DFT results

We ran r²SCAN+rVV10 on Y/Cl co-substituted polar orthorhombic ZrO$_2$, Y at 3.12% of the cation sublattice and Cl at 1.56% of the anion sublattice (cell and ions relaxed to zero stress, single Zr$_{31}$YO$_{63}$Cl SQS cell) and found that its effective number of nearest neighbors of Cl is 3.1 and its average bond length of Cl is 2.484 Å.